DFT results

We ran rev-vdW-DF2 on N2O adsorbed on Cu(111) and found that its change in zero-point energy upon adsorption is 0.01 eV, its net Bader charge of the adsorbate is -0.04 e, its ΔWF on adsorption, 0.9 nm² per adsorbate is -0.09 eV and its harmonic ν_max of the adsorbate is 2251 cm^-1.